Simulation summary

DD-PBE0 on HSE06 geometries run on α-Al2O3, Fe_{i}, charge 0, spin 1, about S6 symmetry, nucleus: Al with 6 O at 1.87 to 2.05 Å and 1 Fe at 2.13 Å, 2.13 Å from the atom with the most spin, mean of 2 alike (remark: the isotropic part lacks core polarization) finished: isotropic ²⁷Al hyperfine coupling a = -66.9 MHz, axial ²⁷Al hyperfine coupling b (A∥ = a + 2b) = 0.17 MHz
PBEsol on HSE06 geometries run on AlN, (C_{N} + V_{N}) complex, charge +1, spin 1/2, about Cs symmetry, nucleus: Al with 2 N at 1.84 Å and 1 C at 1.85 Å, 3.47 Å from the atom with the most spin (remark: the isotropic part lacks core polarization) finished: isotropic ²⁷Al hyperfine coupling a = -6.70 MHz, axial ²⁷Al hyperfine coupling b (A∥ = a + 2b) = 3.41 MHz